Calculations on orthorhombic Y$_8$C$_2$BiAs$_3$ (Amm2) with r2SCAN yield an atomic volume of 24 Å³/atom.
Calculations on orthorhombic RuSb (Pnma) (+0.8% isotropic strain within the (010) plane) with vdW-DF2 yield a N(E) within ~0.2 eV of E$_F$ of 0.983 states/eV per atom, an E$_{strain}$ of 0.992 meV per atom and an average in-plane stress (tensile positive) of 1.168 GPa.
With PBEsol, we obtain for trigonal NaBaVF$_6$ (P312) (-1% isotropic strain within the (0001) plane) a magnetization M of 0.2 μB/atom.
With HSE06, we obtain for Sr2Pt4AgSb3 (P-4m2) (remark: doubtful) a N(E) within ~0.2 eV of E$_F$ of 0.330 states/eV per atom.